Computed values

DD-PBE0 on r2SCAN geometries run on potassium interstitial in amorphous MgAl2O4, electron chemical potential at midgap (remark: not checked against measurements; a learned potential made the glass) finished: charge state with the lowest formation energy = 1 e
HSE06 on r2SCAN geometries run on cubic carbon (C) (space group Fd-3m), substitutional B on the C site at the Lomer dislocation core, Burgers vector 1/2⟨110⟩, line along ⟨110⟩, glide plane (001), core structure: 5/7 ring, one defect per 10.1 Å of line (remark: not checked against measurements; the crystal between the cell's cores is strongly sheared) finished: stable q (core site, EF − EV = Eg/2) = -1 e, equilibrium charge state q in the bulk for EF = E_VBM + Eg/2 = -1 e
HSE06 on r2SCAN geometries run on cubic gallium monophosphide (GaP) (space group F-43m), Zn_Ga at the Ga core of the 90° Shockley partial dislocation, Burgers vector 1/6⟨112⟩, line along ⟨110⟩, glide plane (111), core structure: glide set, with the double-period reconstruction, one defect per 15.4 Å of line (remark: not checked against measurements) finished: stable q (core site, EF − EV = Eg/2) = 1 e, equilibrium charge state q in the bulk for EF = E_VBM + Eg/2 = -1 e
HSE06 on r2SCAN geometries run on Si (space group Fd-3m), C on Si's site at the 90° Shockley partial, Burgers vector 1/6⟨112⟩, line along ⟨110⟩, glide plane (111), core structure: glide set, with the single-period reconstruction, one defect per 15.4 Å of line (remark: not checked against measurements) finished: stable q (core site, EF − EV = Eg/2) = 0.00 e, equilibrium charge state q in the bulk for EF = E_VBM + Eg/2 = 0.00 e
DD-PBE0 on r2SCAN geometries run on sodium interstitial in amorphous GeO2, electron chemical potential at midgap (remark: not checked against measurements; a learned potential made the glass) finished: charge state with the lowest formation energy = 1 e
DD-PBE0 on r2SCAN geometries run on an extra Ru atom in amorphous sp²-bonded BN, Fermi level at mid-gap (remark: not checked against measurements; the glass is a bond-switching model) finished: charge state with the lowest formation energy = 0.00 e
r2SCAN+rVV10 on r2SCAN geometries run on extra ruthenium atom in phosphosilicate glass with a 1:8 P-to-Si ratio, electron chemical potential at midgap (remark: not checked against measurements; the glass is a bond-switching model) finished: charge state with the lowest formation energy = 0.00 e
HSE06 on r2SCAN geometries run on interstitial Rb in a-SiN:H with 20 at.% H, electron chemical potential at midgap (remark: not checked against measurements; the glass is a bond-switching model; the guest binds to a flaw of the glass in some cells) finished: charge state with the lowest formation energy = 1 e
DD-PBE0 on r2SCAN geometries run on Pb_i in a-SiCN:H ([H] = 39 at.%), electron chemical potential at midgap (remark: not checked against measurements; the glass is a bond-switching model; no lower charge was tried) finished: charge state with the lowest formation energy = 0.00 e
DD-PBE0 on r2SCAN geometries run on molybdenum interstitial in amorphous SiO2, electron chemical potential at midgap (remark: not checked against measurements; a learned potential made the glass) finished: charge state with the lowest formation energy = 2 e
HSE06 on r2SCAN geometries run on lanthanum interstitial in amorphous La2O3, electron chemical potential at midgap (remark: not checked against measurements; a learned potential made the glass) finished: charge state with the lowest formation energy = 3 e
HSE06 on r2SCAN geometries run on hexagonal carborundum (SiC) (space group P6_3mc), C vacancy at the a-type threading edge dislocation, 4H polytype, b = 1/3⟨11-20⟩, line direction [0001], slip plane (1-100), lowest-energy core found, defect spacing 10.1 Å along the line (remark: not checked against measurements) finished: stable q (core site, EF − EV = Eg/2) = 0.00 e, equilibrium charge state q in the bulk for EF = E_VBM + Eg/2 = 2 e, Fermi level above the bulk VBM at which the defect at the core changes between charge states +1 and 0 = 1.03 eV, Fermi level above the bulk VBM at which the defect in the bulk changes between charge states +2 and +1 = 1.64 eV, Fermi level above the bulk VBM at which the defect in the bulk changes between charge states +1 and 0 = 1.69 eV, Fermi level above the bulk VBM at which the defect in the bulk changes between charge states 0 and -2 = 2.76 eV